Compound, System, Functional, Remark, Result
a-In–Ga–Zn–O with cation ratio In:Ga:Zn = 2:3:1, "Zn atom (bonded to 4 O at 1.84 to 2.00 Å), defect-free, melt-quenched sample 2", LAK on r2SCAN geometries, such values missed their lab check; a learned potential made the glass, C_Q (e²qQ/h) of ⁶⁷Zn -24.0 MHz
amorphous In-Ga-Zn oxide (In:Ga:Zn = 5:1:3), "Zn atom (neighbours O at 1.93, 1.97, 2.01 and 2.02 Å; nearest metal In at 3.05 Å; 2.17 Å from the defect) at interstitial H (charge +1; as a hydroxyl; nearest metals Zn at 2.2 Å, Ga at 2.5 Å, In at 2.7 Å, In at 2.7 Å and In at 2.7 Å)", HSE06 on r2SCAN geometries, such values missed their lab check; a learned potential made the glass; the structure isn't a minimum in HSE06, C_Q (e²qQ/h) of ⁶⁷Zn -19.1 MHz; asymmetry ηQ of the quadrupole coupling tensor 0.38
a-In–Ga–Zn–O with cation ratio In:Ga:Zn = 1:1:4, "Zn atom (bonded to 4 O at 1.94 to 2.06 Å), defect-free, melt-quenched sample 2", r²SCAN, such values missed their lab check; a learned potential made the glass, C_Q (e²qQ/h) of ⁶⁷Zn 12.6 MHz; asymmetry ηQ of the quadrupole coupling tensor 0.86
amorphous InGaZnO4 (cooled at 3 K/ps), "Zn atom (neighbours O at 1.90, 1.98 and 2.04 Å; H at 1.74 Å; nearest metal Ga at 2.85 Å; 1.74 Å from the defect) at an O vacancy holding one H (charge +1; as H on metal; the missing O was bonded to 2 In and 1 Zn; nearest metals Zn at 1.8 Å, In at 2.1 Å, In at 2.1 Å, Ga at 3.3 Å and Zn at 3.5 Å)", HSE06 on r2SCAN geometries, such values missed their lab check; a learned potential made the glass, C_Q (e²qQ/h) of ⁶⁷Zn 24.8 MHz; asymmetry ηQ of the quadrupole coupling tensor 0.65
amorphous Ga-Zn-O with Ga:Zn = 1:2, "Zn atom (neighbours O at 1.94, 1.99 and 2.01 Å; H at 1.69 Å; nearest metal Zn at 2.59 Å; 1.69 Å from the defect) at interstitial H (charge -1; as H on metal; nearest metals Zn at 1.7 Å, Zn at 1.7 Å, Zn at 2.6 Å, Ga at 2.6 Å and Zn at 3.4 Å)", r²SCAN, "such values missed their lab check; a learned potential made the glass; usually not the lowest form at this charge; the sign means little, as η is near 1", C_Q (e²qQ/h) of ⁶⁷Zn 16.8 MHz; asymmetry ηQ of the quadrupole coupling tensor 0.94
amorphous Ga-Zn-O with Ga:Zn = 1:5, "Zn atom (neighbours O at 1.96, 2.03, 2.04 and 2.07 Å; nearest metal Zn at 3.05 Å; 2.4 Å from the defect) at interstitial H (charge +1; as a hydroxyl; nearest metals Zn at 2.4 Å, Zn at 2.4 Å, Zn at 2.6 Å, Zn at 2.8 Å and Zn at 2.8 Å)", r²SCAN, such values missed their lab check; a learned potential made the glass; includes a lasting rearrangement of the glass, C_Q (e²qQ/h) of ⁶⁷Zn 18.5 MHz; asymmetry ηQ of the quadrupole coupling tensor 0.69
a-In–Ga–Zn–O with cation ratio In:Ga:Zn = 2:1:2, "Zn atom (neighbours O at 1.97, 2.01 and 2.03 Å; H at 1.61 Å; nearest metal Ga at 3.05 Å; 1.61 Å from the defect) at an O vacancy holding two H (charge +2; as one H on metal and a hydroxyl; the missing O was bonded to 2 In, 1 Ga and 1 Zn; nearest metals Zn at 1.9 Å, In at 2.2 Å, Ga at 2.4 Å, In at 2.6 Å and Zn at 3.2 Å)", r²SCAN, such values missed their lab check; a learned potential made the glass, C_Q (e²qQ/h) of ⁶⁷Zn -19.3 MHz; asymmetry ηQ of the quadrupole coupling tensor 0.86
a-In–Ga–Zn–O with cation ratio In:Ga:Zn = 2:1:3, "Zn atom (bonded to 4 O; 3.29 Å from the defect) at interstitial H (charge -1; as H on metal; nearest metals In at 1.8 Å, In at 2.5 Å, In at 2.9 Å, In at 3.2 Å and Zn at 3.3 Å)", r²SCAN, such values missed their lab check; a learned potential made the glass; usually not the lowest form at this charge, C_Q (e²qQ/h) of ⁶⁷Zn -8.9 MHz; asymmetry ηQ of the quadrupole coupling tensor 0.56
amorphous In-Ga-Zn oxide (In:Ga:Zn = 1:3:2), "Zn atom (bonded to 4 O; 3.07 Å from the defect) at an O vacancy holding two H (charge +2; as one H on metal and a hydroxyl; the missing O was bonded to 1 In, 1 Ga and 2 Zn; nearest metals Ga at 1.7 Å, Zn at 2.1 Å, Zn at 2.3 Å, In at 2.8 Å and Ga at 3.5 Å)", LAK on r2SCAN geometries, such values missed their lab check; a learned potential made the glass, C_Q (e²qQ/h) of ⁶⁷Zn 33.4 MHz
a-In–Ga–Zn–O with cation ratio In:Ga:Zn = 4:2:3, "Zn atom (bonded to 4 O; 2.85 Å from the defect) at an O vacancy (charge 0; the missing O was bonded to 3 In; nearest metals In at 1.5 Å, In at 2.1 Å, In at 2.5 Å, Zn at 2.8 Å and Zn at 3.3 Å)", HSE06 on r2SCAN geometries, "such values missed their lab check; a learned potential made the glass; the sign means little, as η is near 1", C_Q (e²qQ/h) of ⁶⁷Zn -15.5 MHz
amorphous In-Zn-O with In:Zn = 1:2, "Zn atom (bonded to 4 O; 3.96 Å from the defect) at an O vacancy holding two H (charge +2; as one H on metal and a hydroxyl; the missing O was bonded to 2 In and 2 Zn; nearest metals Zn at 2.0 Å, In at 2.1 Å, In at 2.6 Å, Zn at 3.0 Å and Zn at 3.0 Å)", r²SCAN, such values missed their lab check; a learned potential made the glass, C_Q (e²qQ/h) of ⁶⁷Zn 20.3 MHz; asymmetry ηQ of the quadrupole coupling tensor 0.85
a-In–Ga–Zn–O with cation ratio In:Ga:Zn = 1:1:2, "Zn atom (bonded to 5 O; 2.53 Å from the defect) at interstitial H (charge -1; as a hydroxyl; nearest metals Zn at 2.5 Å, In at 2.6 Å, Zn at 2.6 Å, Zn at 2.9 Å and Zn at 3.0 Å)", LAK on r2SCAN geometries, "such values missed their lab check; a learned potential made the glass; it may ionize in a larger cell; metals trap two of the electrons, and in HSE06 such forms are almost never as stable as charge +1; includes a lasting rearrangement of the glass; the sign means little, as η is near 1", C_Q (e²qQ/h) of ⁶⁷Zn 11.9 MHz